DFT results

Within PBE, NiPtPdTiSi4 [Pm] (2/2 superlattice) is found to have a mean distance from Pt to its 10 nearest neighbours of 2.687 Å and a mean distance from Pd to its 10 nearest neighbours of 2.695 Å.